DFT results

La4As2PTe [P2/m]
functional: r²SCAN+rVV10
density of states at the Fermi level: 0.27 per eV per atom

Y3NiAl3 [C2/m]
functional: r2SCAN meta-GGA
density of states at the Fermi level: 0.70 per eV per atom